| Formula | Space group | System | Functional | Remark | Result |
|---|---|---|---|---|---|
| a-InZnO (In:Zn = 1:2) | - | O atom (bonded to 2 In and 2 Zn; 2.73 Å from the defect) at an O vacancy holding two H (charge 0; as two H on metals; the missing O was bonded to 2 In and 2 Zn; nearest metals In at 2.1 Å, Zn at 2.2 Å, Zn at 2.4 Å, In at 2.8 Å and Zn at 3.0 Å) | r2SCAN meta-GGA | not checked against measurements; a learned potential made the glass; includes a lasting rearrangement of the glass; with the core hole its sign may differ | O 1s binding energy shift without final-state effects, relative to the O average in the defect-free film 0.01 eV; O 1s binding energy shift without final-state effects, relative to the same atom in the absence of the defect 0.12 eV |
| clean anatase TiO2(101) surface | - | ordered monolayer of the phosphonic acid C11H26NO3P (R-PO(OH)2 → RPO3H* + H*, R = 11-aminoundecyl, H* on a surface anion), 2.58 molecules/nm², 1 per cell | rev-vdW-DF2 | this kind of calculation missed its lab check; such changes were mostly too negative | work function shift ΔΦ on coating (vacuum-level step, excluding band bending) -1.66 eV |
| a-In–Ga–Zn–O with cation ratio In:Ga:Zn = 3:1:2 | - | Ga atom (bonded to 4 O; 3.15 Å from the defect) at an O vacancy (charge +2; the missing O was bonded to 2 In and 1 Zn; nearest metals Zn at 2.2 Å, In at 2.6 Å, In at 2.6 Å, Zn at 2.9 Å and In at 3.1 Å) | r2SCAN meta-GGA | such values missed their lab check; a learned potential made the glass | C_Q(⁷¹Ga) -10.1 MHz; quadrupolar asymmetry parameter ηQ 0.60 |
| dissociation of adsorbed HCHO into adsorbed CH2 and O on Br-precovered Mo(110) (6.2 Br atoms per nm²) | - | lateral cell area: 1.12 nm² | rev-vdW-DF2 | - | TS C···O distance (bond cleavage) 1.80 angstrom; abs(ν_imag) at the TS, rigid slab 512 cm^-1; transition-state net Bader charge of the adsorbate -1.17 e; change in forward activation energy on including zero-point energy -0.07 eV |
| cubic In2O3 | - | Al–N complex (Al_{In}–N_{O}), charge 0, spin 1/2, on the In site with 6 O at a mean 2.18 Å, about C1 symmetry, nucleus: N with 1 Al at 2.01 Å and 3 In at 2.16 to 2.47 Å, part of the defect and with the most spin | HSE06 hybrid DFT | - | ¹⁴N HFC principal value Aii (lowest in magnitude) -13.4 MHz; principal component of A(¹⁴N) with the second-largest magnitude -14.1 MHz; largest-magnitude principal value of the ¹⁴N hyperfine tensor 94.7 MHz; core spin-polarisation contribution to the ¹⁴N Fermi contact term -37.5 MHz |
| subsurface interstitial C under the Si-terminated C49-TiSi2(021) surface | - | axes a < c < b, 1.2 C atoms/nm², most stable site 2.37 to 4.73 Å deep | r²SCAN+rVV10 on rescaled rev-vdW-DF2 geometries | the same calculation in rev-vdW-DF2 missed its lab check on pure metals; the real surface would probably be partly covered by its own adatoms | energy of absorption of carbon with respect to gaseous CH4 minus 2 H2 (negative when exothermic) 3.30 eV; energy relative to adsorbed C 1.92 eV |
| subsurface interstitial B under the Al-terminated θ-CuAl2(001) surface | - | 1.4 B atoms/nm², most stable site 2.15 to 5 Å deep | rev-vdW-DF2 | - | ν_min(B) (lowest of 3 modes, fixed host) 376 cm^-1; wavenumber ν̃ of the second highest of three localised boron vibrations in a static lattice 397 cm^-1; frequency ν of the stiffest of the three localized B modes with the host held fixed 655 cm^-1 |
| AlF3 | - | recoiling F atom, α-AlF3 structure, bonded to 2 Al, 176-atom cell at 0 K, kicked along [-0.58 -0.37 0.94 1], 82° from pointing at a bonded neighbour, on a line that passes 0.9 Å from the F atom 2.8 Å ahead, one trajectory after a recoil of 18.8 eV | r2SCAN meta-GGA | not checked against measurements | maximum potential energy along the trajectory relative to the perfect crystal 13.01 eV |
| alpha-MoB | - | - | r²SCAN with spin–orbit coupling | not checked against measurements | Sharvin conductance per unit area through the (001) plane 0.580 ×10¹⁵ S/m²; Sharvin conductance per unit area through the (100) plane 0.776 ×10¹⁵ S/m²; Sharvin conductance per unit area through the (110) plane 0.754 ×10¹⁵ S/m²; Sharvin conductance per unit area through the (101) plane 0.773 ×10¹⁵ S/m²; Sharvin conductance per unit area through the (111) plane 0.752 ×10¹⁵ S/m²; mean ballistic G/A, averaged over all planes 0.715 ×10¹⁵ S/m² |
| Si0.5Ge0.5(100) with all dimers as OH–Si–Ge–H, alternating in orientation along the row | - | C atom (in C5H2F6O2; bonded to 3 F and C; one of 2 alike) of reacted hexafluoroacetylacetone (enol) (inserted into a surface Ge-Si bond), adsorbate coverage of 0.82 per nm² | PBEsol ΔSCF on r²SCAN+rVV10 geometries | not checked against measurements; one random arrangement of the alloy; other products may be lower; less sure, as electrons probably drifted into a level that the hole pulls down | C 1s core-level shift relative to C bonded to 3 F and C in gas-phase Hhfac, averaged over 2 such atoms -2.29 eV |
| the gas-phase protolysis Sn(CH3)4 + PH3 → Sn(CH3)3(PH2) + CH4 | - | - | transition-state theory with Eckart tunneling on CCSD(T)//ωB97X-D3(BJ) | the same calculation in ωB97M-V missed its lab check on rates; its basis overbinds saddles with such heavy atoms, so the barrier is probably too low | log10 k_HPL at 100 °C (k in cm³/molecule/s) -45.1; log10 k_HPL at 200 °C (k in cm³/molecule/s) -38.4; log10 k_HPL at 300 °C (k in cm³/molecule/s) -33.9; log10 k_HPL at 400 °C (k in cm³/molecule/s) -30.7 |
| alpha-quartz SiO2 | P3221 | S on O's site next to Zr on Si's site, charge +1, spin 1/2, about C1 symmetry, nucleus: Zr with 5 O at 1.90 to 2.57 Å and 1 S at 2.75 Å, part of the defect, 2.75 Å from the atom with the most spin | PBEsol on HSE06 geometries | the isotropic part is numerically unsure by about 3 MHz; the isotropic part lacks core polarization | isotropic ⁹¹Zr HFCC 12.5 MHz |
| silicon (100)-(2×1) with coadsorbed OH and H (one of each per dimer, non-alternating along the row) after replacement of OH with fluorine to a coverage of 3.4 × 10¹⁴ atoms/cm² | - | recoil ejection of SiF from the surface, SiF group with 3 Si–Si bonds to the solid and its Si at 1.51 Å below the outermost atom, launched as a whole with 8.666 eV along the outward normal, 1.18 nm² surface cell, T = 0 K, single trajectory | r²SCAN molecular dynamics | - | potential energy change at 8.8 fs 0.97 eV; potential energy change at 19.3 fs 3.01 eV; potential energy change at 29.8 fs 4.53 eV; potential energy change at 44.8 fs 5.39 eV; potential energy change at 61.3 fs 5.67 eV; potential energy change at 79.3 fs 6.29 eV |
| vacuum-separated Hf0.5Zr0.5O2 (210) slab containing 8 cation planes and constructed from the antipolar orthorhombic structure (space group Pbca) | - | indices based on a 10.0 × 5.2 × 5.1 Å unit cell, layered Hf/Zr ordering, 3 adsorbed H2O per face, 73 Å² surface cell | r²SCAN on r²SCAN+rVV10 geometries | the same calculation in r2SCAN+rVV10 missed its lab check | surface energy per unit area (mean of both faces, relative to the crystal and free H2O at 0 K) 0.5 J/m2; total-energy change on adsorption per H2O added to the pristine slab (negative if stabilizing) -1.872 eV |
| bare rutile SnO2(110) | - | ordered monolayer of the phosphonic acid C7H9O3P (R-PO(OH)2 → RPO3H* + H*, R = benzyl, H* on a surface anion), 3.11 molecules per nm², 2 per cell | optB88-vdW on rev-vdW-DF2 geometries | this kind of calculation missed its lab check; sensitive to the slab's thickness; such changes were mostly too negative; a proton has passed between the heads, so the equation gives their average form | work function shift ΔΦ on coating (vacuum-level step, excluding band bending) -1.54 eV |
| B3 AlAs | - | O–O complex (O_{As}–O_{As}), charge +2, C2v symmetry, local vibrational mode: the 2nd highest of 10 found about its light atoms, shared by the defect's O and O | HSE06 at r²SCAN's lattice | further local modes may be missing | vibrational wavenumber in the harmonic approximation using a cell with 64 sites and a single k point 475 cm^-1 |
| aqueous conversion of [Pb(C2H3N3)2(H2O)3]²⁺ (roughly square pyramidal, singlet, ligand bound by 2 ring N, protonated at ring N ×2) to [Pb(C2H3N3)2(H2O)]²⁺ (trigonal pyramidal, singlet, ligand bound by 2 ring N, protonated at ring N ×2) | - | balanced by liquid water; ligand, in any protonation state: 1,2,4-triazole | LC-ωPBE-D3(BJ)/SMD//B3LYP-D4 with no outer waters | not checked against measurements | standard Gibbs energy change at 25 °C -11.5 kJ/mol |
| ZrB2 (zirconium boride) | No. 191 | diffusion of interstitial Ga | optB86b-vdW on r²SCAN geometries | not checked against measurements; a lower path may be missing | migration barrier in all three dimensions 4.50 eV |
| Ru(10-10) with a terrace F density of 1.1 per nm² | - | etch step *RuF4 + *F → RuF5(g) (the Ru is an adatom, and takes F from the terrace), A = 0.92 nm² per surface cell | r²SCAN+rVV10 | not checked against measurements; its electronic state is in doubt; other bonds change too; r2SCAN+rVV10's magnetism here may be an artefact | reaction energy excluding product desorption 0.02 eV |
| aqueous conversion of [Ge(C6H5O3)(OH)3(H2O)] (octahedral, singlet, ligand bound by 1 carbonyl O and 1 phenolic O) to [Ge(C6H5O3)(OH)3] (trigonal bipyramidal, singlet, ligand bound by 1 carbonyl O and 1 phenolic O) | - | balanced by liquid water; ligand, in any protonation state: maltolate | ωB97M-V/SMD//B3LYP-D4 with 12 explicit outer waters and a learned potential's vibrations | not checked against measurements; unsure by about 10 kJ/mol | standard Gibbs energy change at 25 °C 24.0 kJ/mol |
| reaction 4 Ru(Me-amd)2(CO)2(g) + 3 SiCl4(g) + 10 H2(g) → Ru4Si3(s) + 8 CH3NCCH2(g) + 4 C2H4(g) + 8 CO(g) + 12 HCl(g) + 8 NH3(g) | - | Me-amd: N,N'-dimethylacetamidinate | RPBE//rev-vdW-DF2 | this method missed its lab check, putting depositions too far uphill | reaction energy (electronic) 18.09 eV; Gibbs free energy of reaction at 200 °C and 1 bar partial pressure of each gas -0.61 eV; Gibbs free energy of reaction at 300 °C and 1 bar partial pressure of each gas -4.28 eV; Gibbs free energy of reaction at 400 °C and 1 bar partial pressure of each gas -7.92 eV |
| a-InGaO (In:Ga = 1:2) | - | In atom (with a share of the trapped electrons; neighbours O at 2.17 and 2.18 Å; nearest metal In at 3.08 Å; 2.49 Å from the defect) at an O vacancy holding one H (charge -1; as H on metal; the missing O was bonded to 2 In and 1 Ga; nearest metals Ga at 1.6 Å, In at 2.4 Å, In at 2.5 Å, Ga at 3.2 Å and Ga at 3.4 Å) | r2SCAN meta-GGA | a learned potential made the glass; metals trap two of the electrons, and in HSE06 such forms are almost never as stable as charge +1; includes a lasting rearrangement of the glass | ns(defect) − ns(no defect) within the same atom's sphere 0.40 |
| the product complex of the gas-phase abstraction Co(tmeda)Cl2 + O → Co(CH3N(CH2)CH2CH2N(CH3)CH3)Cl2 + OH | - | quartet; tmeda: tetramethylethylenediamine | ωB97M-V//ωB97X-D3(BJ) | not checked against measurements | enthalpy change from the free reactants at 298 K -315.5 kJ/mol |
| monoclinic HfO2 | - | S–H complex (S_{O}–H_{i}), 3-coordinate O site, mean O–Hf bond length 2.08 Å, spin-only moments 0 μB (charge +3) and 1 μB (charge +2) | HSE06 hybrid DFT | it has rearranged away from the named sites; one charge is never the lowest (negative U); the host also self-traps holes; such barriers missed their lab check, and real ones can be far lower | classical h⁺ capture barrier (CCD curve crossing, q_initial = +2) 0.00 eV; Marcus barrier height for hole trapping at the defect with charge +2 0.00 eV |